Calculated properties

Calculations on RbLa9Ir4O24 (I4/m) with r2SCAN meta-GGA (remark: without LO-TO splitting) yield a top zone-centre optical mode of 709 cm⁻¹. With r2SCAN meta-GGA, we obtain for LaYO3 (lanthanum yttrium oxide) (Ibca) a Frohlich constant for electrons of 2.22, an e⁻ polaron binding energy of 150 meV, an effective mass of the electron polaron of 0.95 m0 and a mean energy of the longitudinal polar phonons of 65 meV. With HSE06 with spin–orbit coupling, we obtain for holes in Al2Te5 (C2/m) a maximum S²σ/τ at 300 K of 14 ×10¹⁰ W/(m K² s), a maximum S²σ/τ at 600 K of 30 ×10¹⁰ W/(m K² s) and a maximum S²σ/τ at 900 K of 40 ×10¹⁰ W/(m K² s). With r2SCAN meta-GGA, we obtain for CaCuO2 (Cmcm) (at T = 600 K) a phonon frequency below which 50% of the heat is carried for a grain size of 100 nm of 108 cm⁻¹ and a phonon frequency below which 90% of the heat is carried for a grain size of 100 nm of 307 cm⁻¹. With r2SCAN meta-GGA, we obtain for RbAu(IO3)4 (C2) (at T = 600 K) a median group velocity v_g of the heat carriers in the most thermally resistive direction of 1.0 km/s and a median lifetime of phonons carrying heat along the worst-conducting direction of 4.2 ps. Calculations on CaLa2Se4 (I-42d) (at T = 600 K) with r2SCAN+rVV10 yield a phonon frequency below which 50% of the heat is carried for a grain size of 100 nm of 48 cm⁻¹ and a phonon frequency below which 90% of the heat is carried for a grain size of 100 nm of 136 cm⁻¹. Calculations on electrons as charge carriers in Ba2SeO5 (I4mm) with r2SCAN with spin–orbit coupling yield a maximum S²σ/τ at 300 K of 3.4 ×10¹⁰ W/(m K² s), a maximum S²σ/τ at 600 K of 9.2 ×10¹⁰ W/(m K² s) and a maximum S²σ/τ at 900 K of 16 ×10¹⁰ W/(m K² s). Calculations on Ca2NiPtO6 (P21/c) with r2SCAN+U yield a Ca-projected mean phonon frequency of 210 cm⁻¹, a Ni-projected mean phonon frequency of 216 cm⁻¹, a Pt-projected mean phonon frequency of 183 cm⁻¹ and an O-projected mean phonon frequency of 397 cm⁻¹.